Relaxed structures from a DFT study of an O vacancy near the interface of amorphous SiO2 on monolayer MoS2

They can include metastable forms and reference structures, such as a clean host or a free molecule. Learned potentials proposed many of the starting structures, and made any amorphous part.

A reaction's end (H10Mo16O85S32Si41), relaxed in r2SCAN+rVV10:
184
Lattice="12.6898 0 0 0 10.9897 0 0 0 22.2049" pbc="T T T"
S 0.829 0.197 1.407
S 4.003 0.201 1.394
S 7.181 0.2 1.403
S 10.355 0.194 1.411
S 5.6 2.95 1.402
S 8.772 2.946 1.409
S 2.415 2.954 1.398
S 11.938 2.95 1.404
S 0.835 5.701 1.411
S 4.008 5.69 1.41
S 7.176 5.679 1.426
S 10.363 5.69 1.423
S 2.432 8.434 1.444
S 5.596 8.437 1.406
S 8.775 8.443 1.409
S 11.931 8.435 1.424
Mo 4.007 2.036 2.947
Mo 0.836 2.03 2.959
Mo 7.182 2.029 2.963
Mo 10.356 2.03 2.965
Mo 2.421 4.779 2.966
Mo 5.59 4.772 2.971
Mo 8.775 4.772 2.973
Mo 11.943 4.781 2.969
Mo 0.831 7.524 2.979
Mo 4.016 7.515 2.972
Mo 7.19 7.523 2.958
Mo 10.351 7.522 2.977
Mo 2.422 10.283 2.965
Mo 5.591 10.279 2.955
Mo 8.761 10.268 2.964
Mo 11.941 10.27 2.974
S 0.84 0.204 4.524
S 4.004 0.22 4.501
S 7.173 0.197 4.521
S 10.341 0.193 4.514
S 2.424 2.943 4.515
S 5.59 2.938 4.519
S 8.769 2.939 4.526
S 11.946 2.954 4.507
S 0.836 5.691 4.533
S 4.006 5.686 4.527
S 7.183 5.691 4.523
S 10.355 5.688 4.534
S 2.428 8.448 4.528
S 5.607 8.439 4.501
S 8.76 8.439 4.523
S 11.935 8.441 4.538
H 4.93 9.128 6.625
H 10.832 0.959 7.013
O 11.716 1.335 7.062
O 4.697 9.924 7.117
H 5.188 6.712 7.203
H 12.134 6.774 7.637
O 11.252 3.916 7.736
H 10.056 8.262 7.723
O 9.409 8.984 7.712
H 5.081 6.968 7.895
O 11.255 6.606 7.989
Si 12.033 2.534 8.096
O 0.982 2.694 8.125
O 7.059 9.894 8.364
Si 5.463 10.168 8.513
Si 11.005 5.177 8.745
Si 8.286 8.958 8.875
O 5.032 0.688 8.956
O 9.463 5.263 9.228
O 7.865 7.422 9.216
O 4.951 3.286 9.435
Si 1.814 2.164 9.454
O 6.799 5.04 9.493
O 11.545 2.115 9.604
O 4.981 9.097 9.622
Si 4.21 1.873 9.706
Si 8.102 5.944 9.815
O 1.051 0.752 9.873
O 12.082 4.934 9.928
Si 5.497 4.537 10.308
O 8.835 9.591 10.255
O 4.364 5.682 10.352
O 11.252 10.638 10.447
Si 12.232 0.935 10.482
O 1.749 5.828 10.475
O 1.429 3.267 10.627
Si 0.679 4.688 10.868
O 3.182 7.866 11.055
Si 4.274 9.025 11.054
Si 9.767 10.567 11.104
O 9.126 1.085 11.161
Si 3.121 6.277 11.179
O 4.36 1.718 11.33
O 3.429 10.36 11.341
O 8.181 5.918 11.436
O 5.771 4.235 11.882
O 12.456 1.37 12.034
O 10.629 5.865 12.057
O 9.21 3.533 12.203
O 5.423 8.826 12.193
Si 3.751 0.603 12.336
Si 8.623 2.031 12.387
O 6.997 2.065 12.419
O 0.266 4.912 12.436
Si 9.216 5.154 12.405
O 0.814 10.016 12.621
O 9.838 10.01 12.634
O 3.111 5.88 12.761
O 12.591 7.538 12.8
O 2.351 1.15 12.923
Si 0.826 0.614 12.995
Si 11.94 6.067 12.983
Si 6.037 3.194 13.078
O 4.803 0.033 13.439
O 7.346 10.234 13.436
Si 5.816 9.745 13.477
Si 0.723 8.704 13.557
O 9.067 1.246 13.753
O 4.662 2.675 13.793
Si 8.879 10.612 13.808
O 2.226 8.15 13.856
O 8.924 5.462 13.955
Si 2.768 6.646 14.149
O 6.866 3.832 14.331
O 0.322 0.817 14.506
O 11.434 5.983 14.524
O 5.648 8.879 14.821
O 1.583 5.925 15.014
O 4.137 6.708 15.023
O 0.031 9.204 14.954
Si 9.92 5.975 15.116
O 9.31 10.013 15.226
Si 4.073 2.776 15.31
O 2.832 3.778 15.334
O 9.28 7.394 15.56
Si 0.216 10.665 15.646
O 3.565 1.339 15.839
Si 4.871 7.895 15.834
Si 6.792 3.61 15.936
Si 1.792 4.736 16.1
O 5.23 3.356 16.291
Si 9.21 8.823 16.307
O 7.644 2.298 16.403
O 9.96 4.939 16.355
O 0.49 3.855 16.55
O 1.586 10.672 16.501
O 11.693 0.127 16.567
O 3.761 8.767 16.63
O 7.393 4.862 16.779
O 5.926 7.338 16.948
Si 2.638 0.782 17.041
O 7.835 9.081 17.149
O 10.484 8.833 17.281
Si 8.851 4.853 17.531
O 2.404 5.358 17.475
O 9.558 1.024 17.705
O 1.861 1.985 17.784
Si 11.121 0.743 17.936
Si 8.335 2.05 17.863
Si 0.569 2.967 17.932
Si 6.659 8.347 18.009
O 3.583 0.014 18.1
Si 3.859 9.408 18.117
O 11.935 2.109 18.266
O 8.938 3.476 18.372
O 9.134 6.106 18.479
O 5.431 9.271 18.582
O 12.649 8.398 18.68
Si 11.139 8.991 18.747
H 6.712 0.784 18.792
O 7.257 1.557 18.961
O 2.724 8.69 19.009
O 0.9 3.997 19.138
Si 2.043 5.166 19.063
O 11.25 10.587 19.087
O 7.394 7.762 19.324
Si 1.299 8.123 19.568
H 3.853 3.999 19.68
O 1.467 6.522 19.699
Si 8.871 7.158 19.677
O 10.108 8.217 19.745
O 3.364 4.79 19.917
O 0.959 8.844 20.969
O 8.828 6.455 21.121
H 8.019 6.016 21.404
H 1.635 8.832 21.659

A reaction's end (H10Mo16O85S32Si41), relaxed in r2SCAN+rVV10:
184
Lattice="12.6898 0 0 0 10.9897 0 0 0 22.2049" pbc="T T T"
S 0.529 0.038 1.494
S 3.701 0.037 1.498
S 6.872 0.037 1.498
S 10.046 0.033 1.49
S 2.115 2.793 1.499
S 5.29 2.79 1.5
S 8.461 2.785 1.497
S 11.636 2.785 1.495
S 0.535 5.531 1.506
S 3.706 5.534 1.513
S 6.878 5.534 1.511
S 10.06 5.523 1.517
S 2.132 8.265 1.541
S 5.292 8.277 1.516
S 8.46 8.286 1.51
S 11.636 8.271 1.496
Mo 10.047 1.865 3.05
Mo 11.634 10.108 3.048
Mo 0.531 1.867 3.054
Mo 3.702 1.874 3.051
Mo 6.877 1.869 3.055
Mo 2.119 4.617 3.067
Mo 5.29 4.615 3.065
Mo 8.463 4.609 3.063
Mo 11.644 4.611 3.063
Mo 0.526 7.357 3.068
Mo 3.715 7.357 3.081
Mo 6.884 7.367 3.07
Mo 10.049 7.368 3.057
Mo 2.112 10.116 3.058
Mo 5.289 10.116 3.061
Mo 8.46 10.111 3.055
S 0.523 0.039 4.614
S 3.688 0.048 4.599
S 6.88 0.042 4.612
S 10.046 0.03 4.598
S 2.116 2.781 4.614
S 5.289 2.779 4.616
S 8.465 2.775 4.616
S 11.63 2.776 4.602
S 0.532 5.528 4.628
S 3.707 5.523 4.63
S 6.88 5.528 4.621
S 10.05 5.529 4.605
S 2.115 8.284 4.624
S 5.297 8.287 4.628
S 8.468 8.285 4.623
S 11.632 8.285 4.615
H 10.456 6.316 6.709
H 4.718 9.868 6.767
O 10.485 1.335 7.328
O 5.046 10.597 7.301
H 10.621 0.398 7.516
O 0.155 2.708 7.607
O 10.715 6.531 7.619
O 10.544 3.914 7.751
H 10.474 8.279 7.775
O 10.014 9.13 7.906
O 7.488 9.771 7.982
Si 11.283 2.521 8.062
H 2.594 2.571 8.088
Si 6.044 10.247 8.521
Si 10.609 5.263 8.645
Si 1.305 2.514 8.751
Si 8.684 9.072 8.818
H 4.022 1.589 8.854
O 8.212 7.601 9.266
O 6.222 0.602 9.412
O 5.426 9.061 9.44
O 0.952 1.07 9.479
O 9.227 5.257 9.478
O 5.801 3.224 9.644
O 11.916 5.342 9.593
O 11.37 2.312 9.688
O 6.524 5.663 9.701
Si 5.142 1.757 9.767
O 1.198 3.629 9.947
Si 8.015 6.199 10
O 8.895 9.882 10.195
O 4.027 5.077 10.343
Si 12.28 1.151 10.382
O 1.659 6.158 10.354
O 11.349 10.816 10.404
Si 5.564 4.599 10.453
Si 0.529 5 10.487
O 3.751 7.646 10.824
Si 4.681 8.939 10.86
Si 3.114 6.2 11.06
O 3.736 10.23 11.139
Si 9.87 10.775 11.082
O 9.232 1.282 11.185
O 4.632 1.671 11.308
O 8.094 6.139 11.619
O 0.029 1.505 11.897
O 5.862 4.45 12.049
O 10.573 6.085 12.022
O 5.795 8.854 12.044
O 0.165 4.993 12.089
Si 3.952 0.486 12.166
O 9.256 3.715 12.215
Si 8.718 2.2 12.416
O 7.094 2.221 12.457
Si 9.207 5.327 12.454
O 0.874 10.046 12.486
O 9.976 10.18 12.593
O 2.552 1.052 12.717
O 3.015 5.918 12.662
O 12.642 7.592 12.742
Si 11.96 6.13 12.845
Si 1.002 0.639 12.852
Si 6.152 3.328 13.171
Si 6.024 9.746 13.384
O 7.505 10.358 13.449
O 4.919 10.939 13.355
Si 0.783 8.764 13.467
O 9.189 1.394 13.767
O 2.285 8.205 13.763
Si 9.033 10.754 13.796
O 4.797 2.75 13.856
O 9.006 5.542 14.03
Si 2.806 6.695 14.063
O 0.526 0.877 14.372
O 7 3.915 14.433
O 11.57 5.913 14.409
O 5.834 8.821 14.683
O 4.215 6.744 14.878
O 0.116 9.3 14.862
O 1.666 5.977 14.986
Si 10.102 6.015 15.108
O 9.493 10.114 15.187
Si 4.215 2.856 15.366
O 2.982 3.867 15.386
O 9.568 7.483 15.52
Si 0.36 10.76 15.543
Si 4.998 7.897 15.699
O 3.708 1.407 15.853
Si 6.932 3.669 16.031
Si 1.907 4.823 16.101
Si 9.387 8.907 16.248
O 5.363 3.425 16.375
O 10.147 5.011 16.372
O 1.723 10.719 16.408
O 11.864 0.271 16.48
O 7.767 2.339 16.474
O 3.915 8.81 16.491
O 0.631 3.908 16.555
O 6.041 7.327 16.822
O 7.578 4.9 16.879
Si 2.762 0.806 17.014
O 7.96 9.088 17.022
O 10.623 8.965 17.265
O 2.488 5.49 17.468
Si 9.066 4.884 17.571
O 9.716 1.03 17.691
O 1.977 1.991 17.778
Si 11.295 0.802 17.89
Si 8.521 2.08 17.899
Si 0.717 3.012 17.929
Si 6.789 8.338 17.875
Si 3.99 9.394 18.005
O 3.691 10.985 18.055
O 12.065 2.183 18.259
O 9.179 3.49 18.379
O 5.561 9.249 18.468
O 9.381 6.105 18.554
O 0.085 8.4 18.657
Si 11.292 9.058 18.725
H 6.907 0.852 18.883
O 2.856 8.637 18.87
O 7.48 1.606 19.043
O 11.48 10.65 19.037
O 1.077 4.032 19.136
Si 2.183 5.234 19.059
O 7.539 7.755 19.181
Si 1.443 8.151 19.527
H 4.064 4.123 19.553
Si 9.013 7.229 19.652
O 10.227 8.316 19.717
O 1.59 6.556 19.756
O 3.543 4.87 19.857
O 1.154 8.96 20.892
O 8.885 6.629 21.141
H 8.071 6.174 21.377
H 1.748 8.836 21.642

A reaction's end (H10Mo16O85S32Si41), relaxed in r2SCAN+rVV10:
184
Lattice="12.6898 0 0 0 10.9897 0 0 0 22.2049" pbc="T T T"
S 0.845 0.236 1.422
S 4.019 0.241 1.41
S 7.196 0.239 1.417
S 10.371 0.233 1.424
S 2.431 2.994 1.415
S 5.615 2.989 1.418
S 8.787 2.985 1.423
S 11.955 2.99 1.419
S 0.852 5.74 1.427
S 4.023 5.729 1.427
S 7.191 5.717 1.44
S 10.38 5.73 1.437
S 5.612 8.476 1.42
S 8.792 8.48 1.421
S 11.947 8.474 1.439
S 2.447 8.475 1.458
Mo 0.852 2.07 2.975
Mo 4.023 2.075 2.964
Mo 7.198 2.068 2.978
Mo 10.372 2.069 2.979
Mo 2.438 4.819 2.983
Mo 5.605 4.811 2.987
Mo 8.791 4.811 2.987
Mo 11.959 4.82 2.984
Mo 0.847 7.563 2.995
Mo 4.032 7.554 2.986
Mo 7.207 7.561 2.971
Mo 10.367 7.561 2.991
Mo 2.438 10.323 2.98
Mo 5.607 10.318 2.971
Mo 8.777 10.307 2.975
Mo 11.956 10.309 2.988
S 0.855 0.243 4.539
S 7.19 0.235 4.535
S 10.355 0.23 4.526
S 4.021 0.259 4.519
S 2.439 2.982 4.532
S 5.607 2.978 4.535
S 8.786 2.978 4.541
S 11.962 2.993 4.521
S 0.852 5.73 4.549
S 4.023 5.727 4.546
S 7.2 5.731 4.538
S 10.371 5.727 4.549
S 2.444 8.487 4.542
S 5.624 8.475 4.514
S 8.776 8.478 4.535
S 11.951 8.48 4.553
H 4.97 9.154 6.586
H 10.831 0.972 7.012
O 11.714 1.351 7.059
O 4.666 9.887 7.135
H 1.417 7.706 7.555
O 11.247 3.932 7.735
H 10.061 8.268 7.726
O 9.416 8.992 7.71
H 12.166 6.854 7.801
O 11.256 6.626 8.02
Si 12.028 2.55 8.094
O 0.977 2.709 8.126
H 1.439 7.455 8.258
O 7.053 9.893 8.333
Si 5.457 10.158 8.511
Si 10.997 5.188 8.749
O 5.017 0.678 8.945
Si 8.281 8.965 8.861
O 9.447 5.259 9.216
O 7.865 7.428 9.203
O 4.96 3.275 9.425
Si 1.809 2.171 9.452
O 6.781 5.058 9.482
O 11.537 2.124 9.599
O 5.01 9.1 9.645
Si 4.206 1.869 9.697
Si 8.092 5.95 9.804
O 1.042 0.759 9.867
O 12.067 4.93 9.935
O 8.816 9.608 10.243
Si 5.486 4.536 10.297
O 4.334 5.66 10.337
O 11.241 10.645 10.438
Si 12.222 0.942 10.475
O 1.725 5.84 10.481
O 1.427 3.273 10.629
Si 0.666 4.688 10.874
O 3.181 7.862 11.036
Si 4.274 9.021 11.061
Si 9.754 10.576 11.095
O 9.118 1.095 11.156
Si 3.11 6.276 11.173
O 4.354 1.714 11.321
O 3.423 10.354 11.341
O 8.173 5.922 11.426
O 5.766 4.24 11.872
O 12.446 1.373 12.028
O 10.621 5.873 12.056
O 9.202 3.54 12.202
O 5.403 8.814 12.218
Si 3.743 0.603 12.33
Si 8.615 2.038 12.384
O 6.989 2.07 12.415
O 0.253 4.909 12.442
Si 9.206 5.162 12.4
O 0.803 10.019 12.613
O 9.824 10.014 12.623
O 3.106 5.886 12.757
O 12.586 7.539 12.799
O 2.342 1.152 12.911
Si 0.817 0.616 12.986
Si 11.93 6.069 12.984
Si 6.029 3.201 13.07
O 4.794 0.039 13.437
O 7.335 10.236 13.434
Si 5.803 9.749 13.487
Si 0.716 8.708 13.552
O 9.057 1.249 13.748
O 4.652 2.682 13.783
O 2.222 8.158 13.847
Si 8.869 10.615 13.802
O 8.912 5.473 13.949
Si 2.764 6.655 14.144
O 6.855 3.841 14.324
O 0.317 0.821 14.499
O 11.422 5.988 14.524
O 5.637 8.9 14.842
O 0.025 9.208 14.949
O 1.579 5.936 15.01
O 4.134 6.719 15.017
Si 9.907 5.981 15.113
O 9.302 10.015 15.219
Si 4.062 2.782 15.299
O 2.821 3.784 15.321
O 9.268 7.399 15.56
Si 0.209 10.669 15.64
O 3.554 1.345 15.828
Si 4.861 7.901 15.841
Si 6.78 3.617 15.93
Si 1.786 4.743 16.092
O 5.218 3.361 16.282
Si 9.203 8.829 16.305
O 7.632 2.305 16.395
O 9.945 4.943 16.352
O 0.482 3.865 16.542
O 1.579 10.676 16.496
O 11.686 0.133 16.56
O 3.744 8.76 16.641
O 7.378 4.868 16.776
Si 2.63 0.788 17.032
O 5.918 7.344 16.953
O 7.83 9.088 17.151
O 10.481 8.839 17.275
Si 8.836 4.859 17.528
O 2.404 5.359 17.467
O 9.55 1.033 17.693
O 1.852 1.991 17.774
Si 11.113 0.751 17.927
Si 8.324 2.055 17.855
Si 0.562 2.975 17.923
Si 6.652 8.356 18.011
O 3.578 0.023 18.091
Si 3.851 9.416 18.121
O 11.927 2.118 18.257
O 8.922 3.481 18.368
O 9.119 6.111 18.478
O 5.425 9.283 18.581
O 12.644 8.412 18.683
Si 11.132 9 18.742
H 6.702 0.782 18.778
O 7.247 1.554 18.95
O 2.717 8.711 19.024
O 0.895 4.003 19.13
Si 2.039 5.171 19.055
O 11.239 10.597 19.079
O 7.387 7.772 19.327
Si 1.292 8.131 19.572
H 3.847 4.003 19.678
O 1.464 6.529 19.685
Si 8.864 7.166 19.676
O 10.101 8.224 19.738
O 3.358 4.795 19.912
O 0.948 8.833 20.981
O 8.827 6.467 21.122
H 8.02 6.029 21.41
H 1.627 8.825 21.668

A reaction's end (H10Mo16O85S32Si41), relaxed in r2SCAN+rVV10:
184
Lattice="12.6898 0 0 0 10.9897 0 0 0 22.2049" pbc="T T T"
S 10.049 0.049 1.489
S 0.533 0.056 1.493
S 3.704 0.054 1.497
S 6.875 0.054 1.497
S 2.119 2.81 1.498
S 5.294 2.807 1.499
S 8.464 2.802 1.496
S 11.64 2.802 1.494
S 0.538 5.548 1.505
S 10.064 5.54 1.516
S 3.709 5.551 1.512
S 6.882 5.551 1.51
S 2.135 8.282 1.54
S 5.295 8.293 1.515
S 8.464 8.303 1.509
S 11.64 8.288 1.495
Mo 10.051 1.882 3.048
Mo 11.638 10.125 3.047
Mo 0.534 1.884 3.053
Mo 3.706 1.891 3.05
Mo 6.88 1.886 3.054
Mo 2.122 4.634 3.066
Mo 5.293 4.631 3.064
Mo 8.467 4.626 3.061
Mo 11.648 4.628 3.062
Mo 0.53 7.374 3.067
Mo 3.718 7.374 3.08
Mo 6.887 7.384 3.068
Mo 10.053 7.385 3.055
Mo 2.115 10.133 3.057
Mo 5.293 10.133 3.059
Mo 8.464 10.128 3.054
S 10.049 0.047 4.597
S 0.526 0.056 4.614
S 3.692 0.064 4.598
S 6.883 0.059 4.611
S 2.119 2.797 4.613
S 5.293 2.796 4.615
S 8.469 2.792 4.615
S 11.633 2.793 4.601
S 0.535 5.545 4.628
S 3.71 5.54 4.629
S 6.884 5.545 4.62
S 10.053 5.546 4.603
S 2.118 8.301 4.623
S 5.301 8.304 4.627
S 8.471 8.302 4.622
S 11.635 8.302 4.614
H 10.456 6.322 6.708
H 4.704 9.882 6.773
O 10.48 1.346 7.331
O 5.041 10.611 7.302
H 10.618 0.409 7.516
O 0.151 2.718 7.608
O 10.71 6.541 7.618
O 10.54 3.925 7.753
H 10.466 8.284 7.777
O 10.007 9.136 7.904
O 7.483 9.783 7.983
Si 11.28 2.532 8.064
H 2.59 2.582 8.087
Si 6.039 10.259 8.522
Si 10.606 5.274 8.646
Si 1.301 2.525 8.752
Si 8.678 9.084 8.818
H 4.017 1.604 8.861
O 8.206 7.614 9.27
O 6.218 0.613 9.414
O 5.419 9.073 9.439
O 0.949 1.082 9.48
O 9.224 5.27 9.48
O 5.8 3.234 9.649
O 11.913 5.355 9.592
O 11.368 2.324 9.69
O 6.521 5.674 9.704
Si 5.139 1.768 9.771
O 1.195 3.641 9.946
Si 8.012 6.21 10.002
O 8.892 9.896 10.193
O 4.025 5.088 10.346
Si 12.278 1.163 10.384
O 1.657 6.169 10.355
O 11.347 10.828 10.405
Si 5.562 4.61 10.457
Si 0.526 5.012 10.487
O 3.749 7.657 10.828
Si 4.678 8.951 10.862
Si 3.111 6.211 11.062
O 3.733 10.241 11.142
Si 9.867 10.788 11.083
O 9.229 1.294 11.186
O 4.631 1.681 11.313
O 8.091 6.151 11.621
O 0.027 1.516 11.899
O 10.57 6.097 12.023
O 5.795 8.868 12.043
O 5.86 4.462 12.053
O 0.162 5.004 12.089
Si 3.949 0.496 12.169
O 9.255 3.727 12.217
Si 8.716 2.212 12.418
O 7.093 2.233 12.46
Si 9.205 5.339 12.456
O 0.871 10.058 12.488
O 9.971 10.191 12.593
O 2.549 1.063 12.72
O 3.011 5.928 12.664
O 12.64 7.603 12.744
Si 11.958 6.141 12.845
Si 1 0.65 12.854
Si 6.15 3.339 13.174
Si 6.022 9.757 13.385
O 4.915 10.949 13.359
Si 0.78 8.775 13.47
O 7.502 10.371 13.452
O 9.188 1.406 13.769
O 2.282 8.216 13.766
Si 9.031 10.765 13.797
O 4.796 2.762 13.86
O 9.003 5.554 14.032
Si 2.803 6.706 14.065
O 0.522 0.888 14.374
O 6.997 3.927 14.437
O 11.568 5.923 14.41
O 5.834 8.828 14.682
O 4.211 6.754 14.88
O 0.113 9.312 14.864
O 1.663 5.988 14.989
Si 10.101 6.025 15.11
O 9.492 10.125 15.187
Si 4.213 2.867 15.37
O 2.98 3.879 15.389
O 9.568 7.494 15.522
Si 0.357 10.771 15.546
Si 4.996 7.907 15.699
O 3.707 1.419 15.856
Si 6.93 3.681 16.035
Si 1.904 4.834 16.103
Si 9.386 8.918 16.249
O 5.361 3.437 16.378
O 10.145 5.021 16.373
O 1.722 10.73 16.409
O 11.863 0.283 16.483
O 7.765 2.35 16.477
O 3.914 8.822 16.49
O 0.629 3.919 16.558
O 6.039 7.338 16.823
O 7.577 4.912 16.883
Si 2.76 0.817 17.016
O 7.958 9.098 17.022
O 10.621 8.978 17.267
O 2.485 5.502 17.471
Si 9.066 4.895 17.573
O 9.714 1.041 17.694
O 1.974 2.002 17.781
Si 11.293 0.814 17.892
Si 8.519 2.092 17.902
Si 0.715 3.023 17.932
Si 6.787 8.348 17.875
Si 3.988 9.404 18.005
O 3.689 0.005 18.057
O 12.062 2.195 18.262
O 9.178 3.502 18.382
O 5.559 9.26 18.469
O 9.382 6.117 18.555
O 0.083 8.412 18.658
Si 11.29 9.07 18.727
H 6.905 0.865 18.887
O 2.854 8.646 18.869
O 7.479 1.619 19.046
O 11.479 10.662 19.04
O 1.076 4.043 19.138
Si 2.181 5.246 19.062
O 7.538 7.765 19.181
Si 1.441 8.163 19.527
H 4.064 4.138 19.553
Si 9.011 7.24 19.652
O 10.225 8.328 19.718
O 1.586 6.567 19.758
O 3.541 4.883 19.859
O 1.153 8.973 20.892
O 8.883 6.639 21.141
H 8.069 6.184 21.377
H 1.747 8.85 21.642

A reaction's end (H10Mo16O85S32Si41), relaxed in HSE06+D3(BJ):
184
Lattice="12.6898 0 0 0 10.9897 0 0 0 22.2049" pbc="T T T"
S 0.808 0.265 1.405
S 3.981 0.27 1.394
S 7.159 0.268 1.401
S 10.334 0.262 1.408
S 2.393 3.022 1.399
S 5.577 3.018 1.403
S 8.749 3.014 1.407
S 11.917 3.019 1.403
S 7.152 5.746 1.427
S 0.813 5.768 1.41
S 3.986 5.757 1.411
S 10.344 5.758 1.421
S 2.412 8.503 1.445
S 5.574 8.505 1.405
S 8.754 8.511 1.406
S 11.911 8.504 1.419
Mo 0.814 2.098 2.939
Mo 3.985 2.103 2.928
Mo 7.161 2.097 2.942
Mo 10.334 2.099 2.942
Mo 2.398 4.847 2.946
Mo 11.922 4.848 2.949
Mo 7.17 7.591 2.937
Mo 5.569 10.348 2.935
Mo 8.74 10.337 2.941
Mo 2.401 10.352 2.943
Mo 5.567 4.84 2.952
Mo 8.753 4.84 2.951
Mo 0.809 7.591 2.956
Mo 3.994 7.582 2.952
Mo 10.33 7.591 2.953
Mo 11.92 10.338 2.95
S 0.818 0.271 4.482
S 3.982 0.288 4.463
S 7.153 0.265 4.478
S 10.32 0.262 4.471
S 2.4 3.01 4.476
S 5.568 3.005 4.48
S 8.748 3.008 4.484
S 11.923 3.021 4.466
S 0.814 5.759 4.491
S 3.982 5.753 4.487
S 7.162 5.76 4.482
S 10.334 5.758 4.491
S 2.404 8.515 4.485
S 5.586 8.506 4.458
S 8.74 8.508 4.479
S 11.914 8.509 4.493
H 5.012 9.23 6.529
H 10.834 1.049 6.911
O 11.729 1.367 7.038
O 4.731 9.977 7.064
H 5.089 6.609 7.152
H 12.12 6.768 7.636
H 9.998 8.214 7.707
O 9.336 8.917 7.684
O 11.253 3.919 7.758
H 4.995 6.897 7.833
O 11.246 6.601 7.99
Si 12.044 2.54 8.095
O 0.991 2.697 8.126
O 7.025 9.867 8.406
Si 5.433 10.167 8.495
Si 11.003 5.181 8.758
Si 8.26 8.932 8.886
O 5.008 0.676 8.968
O 9.463 5.267 9.246
O 7.846 7.407 9.275
Si 1.815 2.169 9.457
O 4.964 3.262 9.472
O 6.805 5.015 9.533
O 4.875 9.08 9.549
O 11.563 2.102 9.598
Si 4.203 1.861 9.728
Si 8.101 5.926 9.85
O 1.062 0.751 9.862
O 12.088 4.954 9.933
O 8.861 9.593 10.225
Si 5.507 4.508 10.35
O 4.371 5.642 10.396
O 11.262 10.639 10.449
Si 12.249 0.927 10.478
O 1.764 5.821 10.493
O 1.417 3.268 10.624
Si 0.681 4.691 10.872
Si 4.275 9.014 11.027
O 3.22 7.83 11.115
Si 9.774 10.56 11.095
O 9.127 1.072 11.169
Si 3.133 6.246 11.215
O 4.343 1.687 11.347
O 3.418 10.33 11.347
O 8.186 5.884 11.467
O 5.78 4.202 11.921
O 12.483 1.341 12.031
O 10.625 5.839 12.079
O 5.492 8.868 12.099
O 9.225 3.507 12.232
Si 3.746 0.565 12.345
Si 8.638 2.008 12.406
O 0.265 4.908 12.437
Si 9.221 5.125 12.434
O 7.016 2.05 12.456
O 0.819 9.982 12.647
O 9.832 9.984 12.614
O 3.096 5.834 12.789
O 12.559 7.527 12.827
Si 0.829 0.579 13.006
O 2.356 1.103 12.952
Si 11.934 6.046 12.997
Si 6.055 3.17 13.12
Si 5.835 9.723 13.437
O 4.806 10.983 13.434
O 7.358 10.222 13.456
Si 0.712 8.673 13.582
O 9.093 1.213 13.758
O 4.688 2.644 13.836
Si 8.896 10.583 13.803
O 2.196 8.088 13.884
O 8.934 5.433 13.981
Si 2.752 6.594 14.176
O 6.88 3.809 14.371
O 0.302 0.791 14.506
O 11.441 5.942 14.537
O 5.642 8.8 14.735
O 4.125 6.666 15.035
O 0.035 9.186 14.977
O 1.589 5.863 15.053
Si 9.934 5.943 15.137
O 9.342 9.971 15.207
Si 4.102 2.747 15.351
O 2.851 3.73 15.375
O 9.307 7.364 15.577
Si 0.23 10.648 15.653
Si 4.884 7.863 15.797
O 3.615 1.313 15.893
Si 6.812 3.584 15.974
Si 1.809 4.682 16.139
O 5.252 3.339 16.328
Si 9.227 8.8 16.302
O 7.655 2.267 16.436
O 9.977 4.916 16.379
O 1.617 10.659 16.474
O 11.732 0.105 16.601
O 0.514 3.8 16.595
O 3.802 8.762 16.593
O 7.42 4.826 16.822
O 5.947 7.317 16.904
Si 2.662 0.743 17.062
O 7.84 9.063 17.118
O 10.482 8.819 17.295
O 2.42 5.305 17.51
Si 8.881 4.812 17.562
O 9.587 0.994 17.713
O 1.877 1.928 17.82
Si 8.363 2.012 17.883
Si 11.144 0.71 17.964
Si 0.596 2.916 17.976
Si 6.674 8.315 17.974
Si 3.874 9.352 18.098
O 3.581 10.942 18.124
O 11.96 2.067 18.313
O 8.973 3.432 18.39
O 9.172 6.041 18.533
O 5.441 9.215 18.568
O 12.652 8.364 18.688
H 6.746 0.749 18.819
Si 11.146 8.959 18.756
O 7.299 1.511 18.989
O 2.735 8.604 18.956
Si 2.055 5.128 19.095
O 11.257 10.549 19.107
O 0.935 3.942 19.18
O 7.417 7.724 19.276
Si 1.311 8.081 19.555
H 3.88 4.002 19.732
O 1.452 6.48 19.707
Si 8.88 7.129 19.685
O 10.118 8.182 19.75
O 3.378 4.783 19.958
O 1.018 8.827 20.948
O 8.791 6.477 21.145
H 7.969 6.076 21.434
H 1.69 8.791 21.637
